DFT results

monoclinic BaAs$_2$P (C2/m, No. 12), hole carriers | HSE06+SOC | Seebeck coefficient α for a doping density of 1e+18/cm³ at 300 K: 475 μV K⁻¹ | Seebeck coefficient α for a doping density of 1e+19/cm³ at 300 K: 278 μV K⁻¹ | Seebeck coefficient α for a doping density of 1e+20/cm³ at 300 K: 100 μV K⁻¹ | Seebeck coefficient α for a doping density of 1e+21/cm³ at 300 K: 46 μV K⁻¹
rhombohedral HgInAsSe (R3m, No. 160) | r2SCAN+rVV10 | Hg RMS displacement per axis at 298 K: 0.195 Å | In RMS displacement per axis at 298 K: 0.130 Å | As RMS displacement per axis at 298 K: 0.123 Å | Se RMS displacement per axis at 298 K: 0.142 Å